Computed values

Calculations on Mo(C6H6)2_ads on molybdenum (321) with detailed balance with unit sticking on RPBE//rev-vdW-DF2 (remark: the same calculation in rev-vdW-DF2 missed its lab check on binding energies) yield a log10 k_des(200 °C) in s⁻¹ of -6.6, a log10 k_des(300 °C) in s⁻¹ of -2.5 and a log10 k_des(400 °C) in s⁻¹ of 0.3. Calculations on Cu at the symmetric tilt GB in hcp Ru with boundary plane (20-21) and tilt axis [1-210] (sitting substitutionally on Ru positions, solute excess counted as 1.39 solute atoms per nm²) with r2SCAN + Landauer transport (remark: this method missed its lab check on pure metals' clean boundaries; may not be converged) yield an increase in resistance-area product over the clean boundary of 0.067 fΩ m², an AR of 0.534 fΩ m², a mean electron reflectivity of 44.5 % and a ballistic Landauer conductance per unit area of 0.8336 ×10¹⁵ S/m². With HSE06-D3//r2SCAN+rVV10, we obtain for NO on the fully Si–CH3 terminated Si(111) surface (coverage 0.87 per nm², reacted: split into N (on Si) and O (on Si), 1 N-O bond opened) (remark: not checked against measurements; other products may be lower) an adsorption energy with surface reaction, referenced to the gas-phase molecule (exothermic negative) of -3.94 eV. Calculations on the solution-phase oxidation by HO2⁻ of the Si–Ge linkage in Si(GeH3)F2–GeH3 (a cluster mimicking SiGe, with water as solvent) (with 3 more explicit water molecules and 1 mol dm⁻³ etchant, oxidation in more than one step, not the most favourable route found) with PBE0-D3(BJ)/SMD//B3LYP-D4 (remark: this method missed its lab check; rough, as a constrained structure stands in for a saddle; ωB97M-V's barriers for Ge and SiGe are far above those from measured etch rates) yield a Gibbs energy of activation at 25 °C taken as the largest increase from the reactants or any preceding minimum of 57.5 kJ mol⁻¹. Calculations on the gas-phase dissociative ionization e⁻ + Rh(C5Me5)(CO) → Rh(C5Me5) + CO⁺ + 2 e⁻ with B2GP-PLYP-D3(BJ)//ωB97X-D3(BJ) (remark: not checked against measurements; a ground state's spin is unsure) yield an E_th (thermochemical, 0 K) of 16.57 eV. Calculations on substitutional calcium on the zinc site (CaZn) in B4 zinc(II) oxide with DD-RSH-CAM (remark: a charge may not be stable; the host's gap may be too wide) yield a transition level ε(2+/0) measured from the VBM of 0.07 eV and a transition level ε(2+/0) measured down from the CBM of 3.87 eV. With ωB97X-D3(BJ), we obtain for gaseous CoCp(C2H4)2⁺ (doublet, cation of: (cyclopentadienyl)bis(ethylene)cobalt) a Hirshfeld spin population on each ethylene ligand of 0.01. Calculations on the gas-phase dissociation MoO(OEt) → MoO + OEt with r2SCAN-D4//ωB97X-D3(BJ) (remark: not checked against measurements; a structure keeps a stray imaginary mode) yield a bond dissociation energy (BDE) at 0 K of 4.36 eV. Calculations on BuSH adsorbed on hydroxylated monoclinic HfO2(-111), with 2.3 terminal OH and 2.3 bridging OH per nm² (coverage 0.76 per nm², intact) with HSE06-D3//r2SCAN+rVV10 (remark: not checked against measurements) yield a binding energy to the surface (negative if bound) of -1.35 eV. Calculations on the gas-phase abstraction Ir(acac)(CO)2 + NH2 → Ir(CH3C(O)CHC(CH2)O)(CO)2 + NH3 (acac: acetylacetonate) with ωB97X-D3(BJ) yield a ΔS_r(T = 298 K, P = 1 bar) of 0.0 J/(mol K) and a zero-point energy difference (products minus reactants) of 5.3 kJ mol⁻¹. Calculations on a free pair of neutral calcium and germanium atoms (lowest potential curve found, separated-atom asymptote set to zero) with scalar-relativistic PBE0 (remark: not checked against measurements) yield a pair potential V(r) at r = 0.2 Å of 11706.7 eV, a pair potential V(r) at r = 0.25 Å of 7134.0 eV, a pair potential V(r) at r = 0.3 Å of 4615.2 eV, a pair potential V(r) at r = 0.35 Å of 3156.7 eV, a pair potential V(r) at r = 0.4 Å of 2262.0 eV and a pair potential V(r) at r = 0.45 Å of 1647.4 eV. With RPBE//r2SCAN+rVV10, we obtain for the etch step (*O)3Hf(OH) + HCl(g) → (*O)3HfCl + H2O(g) (HCl replacing OH; Hf in place of the reacting Si atom) on single-silanol-terminated (101) surface of α-cristobalite SiO2 with a hydroxyl density of 4.9 nm⁻² (lateral cell size: 1.63 nm²) (remark: not checked against measurements; a lower adsorbed state, with the proton already passed, may exist) a reactant adsorption energy (negative if bound) of -0.21 eV. With CCSD(T)//PBE0-D3(BJ), we obtain for the gas-phase reaction CoCp(CO)2 → Co(CO)2 + Cp (remark: not checked against measurements; a large T1 diagnostic) a heat of reaction, ΔH, at 298 K of 395.7 kJ mol⁻¹. Calculations on the reaction MoOBr2* → MoBr2* + O* on Si-terminated Mo5Si3(110) with harmonic transition-state theory on rev-vdW-DF2 (remark: this method missed its lab check on barriers; the saddle has no imaginary mode on a rigid slab; the barrier may be too low, as DFT didn't follow the whole path) yield a decadic logarithm of the forward rate coefficient in s⁻¹ at 200 °C of 11.3, a decadic logarithm of the forward rate coefficient in s⁻¹ at 300 °C of 11.6, a decadic logarithm of the forward rate coefficient in s⁻¹ at 400 °C of 11.9 and a log10 of the site-normalized backward rate constant in s⁻¹ at unit coverages, 300 °C of 5.3. Calculations on gaseous AsH2(NEt2) (name: (diethylamino)arsine) with ωB97X-D3(BJ) yield a zero-point energy of 4.256 eV. Calculations on a free-standing 0.61 nm diameter [111] nanowire of Al3Sc (Pm-3m) (12 atoms per repeat, as Al9Sc3) with r²SCAN (remark: this method missed its lab check on elements' work functions; magnetic here, unlike the bulk, perhaps spuriously) yield a WF of 3.72 eV. Calculations on the reaction Ge2H6(g) → GeH3* + GeH3* (dissociative adsorption) at the two atoms of one dimer (bare Si and bare Si) on Si0.5Ge0.5(001) 2×1 surface with spectator H adatoms away from the reaction site (2.46 nm² simulation cell) with transition-state theory on ωB97M-V//r2SCAN+rVV10 (remark: r2SCAN+rVV10 missed its lab check on barriers; a lower path may exist; one random arrangement of the alloy) yield a log10 of the gas-surface reaction rate in s⁻¹ per free site at a reactant gas pressure of 1 Torr and 400 °C of 0.8, a log10 of the gas-surface reaction rate in s⁻¹ per free site at a reactant gas pressure of 1 Torr and 600 °C of 1.0, a log10 of the gas-surface reaction rate in s⁻¹ per free site at a reactant gas pressure of 1 Torr and 800 °C of 1.2, a log10 of the gas-surface reaction rate in s⁻¹ per free site at a reactant gas pressure of 1 Torr and 1000 °C of 1.3, a common logarithm of the rate constant in s⁻¹ for the adsorbed reactant to cross the barrier at 400 °C of 7.5 and a common logarithm of the rate constant in s⁻¹ for the adsorbed reactant to cross the barrier at 600 °C of 8.6. Calculations on the reaction SiH2Cl* + H* → SiH2* + HCl(g) (elimination from an adsorbed fragment; the group's Cl leaves with the other site's H, and its Si atom bonds to that site) at two neighbouring top atoms (C-SiH2Cl and C-H) on H-terminated 4H-SiC(000-1) (except at the reaction site) (computational cell spanning 0.98 nm^2) with HSE06-D3(BJ)//r2SCAN+rVV10 (remark: not checked against measurements) yield an activation energy E_a of 2.88 eV and an E(TS) − E(adsorbed products) of 0.32 eV. Calculations on wz-AlN:Ca,Zr with 16.7% Ca and 16.7% Zr as percentages of all cation sites (σ = 0, single SQS configuration, Al32Ca8Zr8N48) with HSE06 on r2SCAN+rVV10 geometries (remark: this method missed its lab check) yield a computed band gap (counting any defect levels) of 2.67 eV. Calculations on Ta(NH2)Cl5 adsorbed on N-terminated ε-TaN(10-11) with r2SCAN+rVV10//rev-vdW-DF2 (remark: the same calculation in rev-vdW-DF2 missed its lab check; some starts fell apart, so it may be short-lived) yield an E_form using solid Ta and HCl, NH3 and H2 gases as references of -8.17 eV. With LDA, we obtain for indium-doped zinc blende GaN, 50 at.% on the cation sublattice (σ = 0, single SQS configuration, Ga24In24N48) (remark: not checked against measurements) a lattice parameter a of 4.695 Å. With r2SCAN on r2SCAN+rVV10 geometries, we obtain for a surface Cu atom (bonded to 9 Cu, and to O of the adsorbate; 0.1 Å above the adsorbate-free surface's top heavy atom) beside intact adsorbed MeCHO on uncovered (111) face of copper (coverage 1.14 × 10¹⁴ cm⁻²) a ground-state q_Bader(Cu) of 0.16 e and a Bader charge of Cu with the core hole (hole charge included) of 0.66 e. With r²SCAN, we obtain for a Ga atom (neighbours O at 1.84, 1.85, 1.89 and 1.97 Å; nearest metal In at 3.06 Å; 1.76 Å from the defect) at an O vacancy (charge +1; the missing O was bonded to 2 Ga and 1 Zn; nearest metals Ga at 1.8 Å, Ga at 1.8 Å, Zn at 2.2 Å, Ga at 3.2 Å and In at 3.4 Å) in low-density amorphous InGaZnO4 (5.24 g/cm³) (remark: not checked against measurements; a learned potential made the glass; this method's Ga and In couplings were 30 to 70% too small in two measured radicals; the isotropic part lacks core polarization; this form is never the stable one in HSE06) an A_iso(⁶⁹Ga) of 327 MHz, a ⁶⁹Ga principal HFCC (smallest in magnitude) of 305 MHz, an intermediate-magnitude principal value of the ⁶⁹Ga hyperfine tensor of 308 MHz and a ⁶⁹Ga HFC tensor principal value of greatest magnitude of 367 MHz. With CCSD(T)//ωB97X-D3(BJ), we obtain for the gas-phase dissociative ionization e⁻ + NbH2 → NbH + H⁺ + 2 e⁻ (remark: not checked against measurements) an E_th (thermochemical, 0 K) of 16.32 eV. With LDA, we obtain for a 4-layer stack of H-MoTe2 in AbA BcB CaC AbA stacking (site letters run upward, anions uppercase, doped between two symmetric gate electrodes, Fermi statistics at 300 K, nuclei fixed, step = V_above − V_below with each vacuum potential extrapolated to mid-height between the outermost atoms) (remark: the same calculation in r2SCAN+rVV10 missed its lab check) a potential jump when doped with 3×10¹³ h⁺/cm² of -68.0 mV, a potential jump when doped with 1×10¹³ h⁺/cm² of -132.4 mV, a potential jump when doped with 0.3×10¹³ h⁺/cm² of -182.4 mV, a step in electrostatic potential with no mobile charge carriers of -209.1 mV, an electrostatic potential jump at a sheet electron density of 0.3×10¹³ cm⁻² of -191.1 mV and an electrostatic potential jump at a sheet electron density of 1×10¹³ cm⁻² of -153.6 mV. Calculations on Si on Ga's site at the threading mixed (a+c) dislocation in hexagonal gallium(III) nitride (P63mc, hexagonal) (b = 1/3⟨11-23⟩, line direction [0001], slip plane (1-100), lowest-energy core found, one defect every 10.4 Å along the line) with dielectric-dependent r2SCAN hybrid on r2SCAN geometries (remark: the same calculation in r2SCAN missed its lab check in Si; the core shifts or is rebuilt, so it depends on the defects' spacing; may not be converged with the cell's size) yield a dislocation binding energy of the defect with charge +1, positive if attractive of 1.17 eV. Calculations on a surface Al atom (bonded to 3 O, and to F of the adsorbate; 0.3 Å above the adsorbate-free surface's top heavy atom; one of 2 alike) beside the adsorbed product of the step MoF6 → MoF5* + F* on clean (0001) face of Al2O3 in the alpha phase (coverage 0.73 × 10¹⁴ cm⁻²) with r2SCAN+rVV10 (remark: the product may have lower forms) yield a minimum Al–O bond length of 1.71 Å, a d_max(Al–O) of 1.81 Å and an Al–F bond length to the adsorbate of 1.76 Å. With r2SCAN+rVV10//rev-vdW-DF2, we obtain for adsorbed Al(CH3)Br on Al-terminated Al3Ta(110) (remark: the same calculation in rev-vdW-DF2 missed its lab check) an E_form using solid Al and HBr, CH4 and H2 gases as references of -1.56 eV. With LDA, we obtain for layered hexagonal (held flat) GaN with Gd on 16.7% of the cation sites (clamped to the wurtzite phase's (0001) plane at 0% biaxial strain, one quasi-random Ga40Gd8N48 cell) (remark: not checked against measurements) a lattice parameter a of 3.262 Å and a lattice constant c of 5.129 Å. With r2SCAN+rVV10//rev-vdW-DF2, we obtain for CH3CH2CH2CH3 adsorbate on the silicon-terminated (111) face of TiSi2 in the C54 structure (remark: the same calculation in rev-vdW-DF2 missed its lab check) a ΔE_ads (negative for stable adsorption) of -0.37 eV and a formation energy ΔE_f with respect to gaseous CH4 and H2 of 1.85 eV. Calculations on polar orthorhombic ZrO2 with Ce substituting for 6.25% of the cations ((111) film with ε_xx = ε_yy = 0% in the film plane, one Zr30Ce2O64 SQS supercell, all polar units switched together via the tetragonal phase) with GGA-PBEsol (remark: the same calculation in r2SCAN+rVV10 missed its lab check; real films switch at far lower fields) yield a homogeneous-switching coercive field from the path's steepest slope, forward of 8.4 MV/cm and an intrinsic coercive field for backward switching, from the steepest slope of the energy path of 8.4 MV/cm. With LDA, we obtain for an antiparallel bilayer of HfS2 on GaS sliding from AbbA BaC to AbbA CbA stacking (registry given bottom first, anions in caps, strained to a shared lattice constant a) (remark: not checked against measurements) a lattice constant a of 3.547 Å, a change in the electrostatic potential jump, upper minus lower vacuum of -32.9 mV, a half the magnitude of the change in 2D out-of-plane polarization on switching of 0.146 pC/m, a sliding barrier (out of AbbA CbA stacking) of 25.49 meV per unit cell, a sliding barrier per area (out of AbbA CbA stacking) of 2.339 meV/Å² and a sliding barrier (out of AbbA BaC stacking) of 4.90 meV per unit cell.